Calculated properties

formula & space group & system & theory & result \\
\hline
Sb$_4$SeS & P-3m1 & using the Bi$_4$SeS cell parameters & r²SCAN+rVV10 & N(E) within ~0.4 eV of E$_F$ 0.508 states/eV per atom \\
ruthenium iridium cobalt silicide (Ru$_4$IrCoSi$_2$) & P-4m2 & - & r²SCAN & ρ 11.10 g/cm3; average nearest-neighbour interatomic distance 2.490 Å; cell length a 4.398 Å; c 5.502 Å; average distance from the Ru site to its first coordination shell 2.747 Å \\
intermetallic Ti$_2$Fe$_3$Al & P4/mmm & - & optB88-vdW & calculated band gap 0.00 eV \\
mercury zinc telluride (Hg$_3$ZnTe$_4$) & Amm2 & - & MACE-MPA-0 (machine-learned potential) & compression modulus 36 GPa \\